Computed values

DFT-PBEsol gives triclinic SrAsP2 in P-1 (remark: doubtful) a static dielectric constant of 17.
DFT-PBEsol predicts that hexagonal SiP2O7 in P6_3/m (biaxially strained by +2% in the (0001) plane) has a static dielectric constant of 6.
DFT-PBEsol predicts that monoclinic HgNa2SiS3Se in Cm has a static dielectric constant of 11.
DFT-PBEsol predicts that CaC2 in I4/mmm has a static dielectric constant of 10.
DFT-PBEsol gives rhombohedral BaB2O4 in R3c (-2% [0001] uniaxial strain) a static dielectric constant of 8. In the lab, unstrained BaB2O4 (β, R3c) shows a static permittivity of 8.1 (single crystal, along c, unclamped (constant stress)).
r2SCAN+D4 gives tetragonal Na5PO4Te in P4/nmm a static dielectric constant of 6.
DFT-PBEsol predicts that MgSiO3 orthopyroxene has a static dielectric constant of 7. When it is measured, the static permittivity is 8 (enstatite, typical rounded value, at MHz to GHz).
DFT-PBEsol predicts that trigonal SrNa2Se2 in P-3m1 has a static dielectric constant of 9.
DFT-r2SCAN gives dolomite CaMgC2O6 in R-3 a static dielectric constant of 7. As measured, CaMgC2O6 (R-3) has a static permittivity of 6.8 (dolomite).
DFT-PBEsol predicts that monoclinic MgSbTe2Br in C2/m has a static dielectric constant of 26.
DFT-PBEsol gives LaTlSeTe in R3m a static dielectric constant of 20.
DFT-PBEsol gives trigonal CdInCsCl6 in P312 a static dielectric constant of 7.